formula & symmetry & case & method & remark & WF [eV] \\
\hline
Mg3La3Au2In & P-62m & (10-10) surface, 6.5 Å film & r²SCAN & - & 2.74 \\
monoclinic TaZr$_3$Se$_7$Te & Cm & 2D slab, 2 layers & MS-B86bl & - & 4.90 \\
rhombohedral PdIr$_2$Y$_4$ (10-11) surface & R-3m & 8.2 Å film & r²SCAN & - & 2.74 \\
orthorhombic NiTiSc (001) surface & Pnma & 3.7 Å film & GGA-PBEsol & - & 3.06 \\
tetragonal NbSr$_2$O$_4$ (100) surface & I4/mmm & 8.0 Å film & HSE06 & - & 2.07 \\
cubic Sn$_2$NiLa$_6$ (111) surface & Fm-3m & 5.9 Å film & GGA-PBEsol & - & 2.84 \\
tetragonal FeRu$_2$Nb (110) surface & P4/mmm & 8.8 Å film & GGA-PBEsol & - & 4.73 \\
SrRu2SiP & I4mm & (100) surface, 6.2 Å film & BEEF-vdW & - & 4.06 \\
rhombohedral Co$_2$Sb$_3$ (10-11) surface & R-3c & 5.2 Å film & r²SCAN+rVV10 & - & 4.60 \\
hexagonal Al$_3$AuY$_3$Ge$_2$ (10-10) surface & P-62m & 18.1 Å film & r²SCAN+SOC & - & 2.86 \\
orthorhombic SnPdZr (100) surface & Pnma & 13.0 Å film & vdW-DF2 & - & 4.67 \\
Mg2Ga2Al3 & C2/m & (110) surface, 11.2 Å film & GGA-PBEsol & - & 3.72 \\
Ag2Cr2TiSe6 & P-31m & (10-10) surface, 10.8 Å film & GGA-PBEsol & - & 4.99 \\
Mg5ZnGa6 & Immm & (001) surface, 12.7 Å film & r²SCAN & doubtful & 3.83 \\
tetragonal Al$_2$Au$_2$Sr (100) surface & P4/nmm & 6.7 Å film & N12 & - & 3.24 \\
Pd2NiTe2 & Ibam & (010) surface, 22.5 Å film & r²SCAN & - & 4.60 \\